Computed values

Within HISS, a Si vacancy near the pseudomorphic Si0.75Ge0.25/Si(001) interface (2.0 Å on the Si side of interface 1, site bonded to 4 Si atoms) (remark: one site in one model; one charge is only metastable; a nearby site is lower; a lower state of another sort isn't counted; the same calculation in HSE06 missed its lab check) is found to have a transition level above valence band of Si0.75Ge0.25 (+2/+1) of -0.15 eV. Within TASK, interstitial H near the interface of HfO2/SiO2 on Si0.75Ge0.25(001) strained to Si (6.6 Å into the Si0.75Ge0.25 from interface 4, the lower (001) face of Si0.75Ge0.25 against SiO2, bonded to 2 Si at charge +1, bonded to 1 Si at charge -1) (remark: one site in one model; a metastable level in HSE06; the same calculation in HSE06 missed its lab check) is found to have a transition level above valence band of Si0.75Ge0.25 (+1/0) of 0.48 eV and a transition level above valence band of Si0.75Ge0.25 (0/-1) of 0.32 eV. Within r²SCAN, a Ge dangling bond (backed by three Si) near the interface of SiO2 on relaxed Si0.75Ge0.25(001) (0.6 Å into the Si0.75Ge0.25 from interface 2) (remark: one site in one model; one charge is only metastable; the same calculation in HSE06 failed its lab check on Si and SiC) is found to have a transition level above valence band of Si0.75Ge0.25 (+1/0) of -0.61 eV.